Calculated properties

Formula & Space group & System & Functional & Remark & Result \\
\hline
Co$_2$In$_3$ & P-3m1, No. 164 & neutral In self-interstitial (In$_{\mathrm{i}}$), simulation box of 30 atoms & r2SCAN & - & density of states N(E) averaged over approximately E$_F$ ± 0.4 eV 0.643 states/eV per atom; spin polarisation in the vicinity of the Fermi level -54.39 %; highest spin magnetic moment among all atomic sites 1.164 Bohr magnetons \\
MoAl$_5$ & P6$_3$22, No. 182 & substitutional vanadium on the Mo site, site fraction 1/6 & r2SCAN & - & density of states N(E) averaged over approximately E$_F$ ± 0.4 eV 0.209 states/eV per atom \\
CsKPdH$_4$ & I-4m2, No. 119 & - & PBEsol & - & V/N 21.4 Å^3/atom \\
AlNbC$_2$(11-20) surface & R-3m, No. 166 & d$_{slab}$ = 6.2 Å & mBEEF & - & VBM depth below vacuum 4.36 eV \\
CsCoF$_3$ & P6$_3$/mmc, No. 194 & - & r2SCAN & - & highest spin magnetic moment among all atomic sites 2.671 Bohr magnetons \\
Cu$_2$Al$_3$ & P-3m1, No. 164 & substitutional Mg on the Al site (Mg$_{\mathrm{Al}}$) (11-fold site), site fraction 1/18 & HSE06 & - & substitution energy -0.07 eV \\
LaVO$_4$ (lanthanum vanadate) & P4/nbm, No. 125 & (100) surface, d$_{slab}$ = 8.6 Å & r2SCAN+rVV10 & - & calculated direct band gap 3.274 eV \\
tetragonal Al₂Mn₂YC & P4/mmm & neutral Mn monovacancy, 24-atom simulation cell & r2SCAN & - & density of states N(E) averaged over approximately E$_F$ ± 0.4 eV 0.472 states/eV per atom; spin polarisation in the vicinity of the Fermi level -13.34 %; total spin magnetic moment of the cell 10.53 Bohr magnetons; highest spin magnetic moment among all atomic sites 2.209 Bohr magnetons \\
Co$_5$Pd$_2$ & C2/m, No. 12 & - & PET-OMat-S (machine-learned potential) & without LO-TO splitting & ω$_{max}$(Γ) 255 cm⁻¹ \\
LaNi$_6$Si$_4$ & P-6m2, No. 187 & - & LDA & - & density of states N(E) averaged over approximately E$_F$ ± 0.4 eV 0.577 states/eV per atom \\
Nb2Mo2S5Se3 & P1 & - & r2SCAN+D3(BJ) & - & density of states N(E) averaged over approximately E$_F$ ± 0.4 eV 0.534 states/eV per atom \\
Sr$_2$Pt$_3$Zn$_6$ & P-62m, No. 189 & - & r2SCAN+SOC & doubtful: it includes the strain energy of another functional's geometry & ΔE$_f$ -0.53 eV/atom \\
BaSr$_3$Cu$_2$ & C2/m, No. 12 & - & PBEsol & - & ΔE$_f$ -0.03 eV/atom \\
Ti$_6$V$_7$ & R-3m, No. 166 & - & r2SCAN & - & length of lattice vector a 4.921 Å; c-axis lattice parameter 28.12 Å \\
AgSbTe2 & I41/amd & Ge substituting for Sb, 1 in 8 & PBEsol & - & substitution energy 0.04 eV \\
Bi2O2S & C2/c & Pb substituting for Bi, 1 in 16 & EV93 & - & highest spin magnetic moment among all atomic sites 0.157 Bohr magnetons \\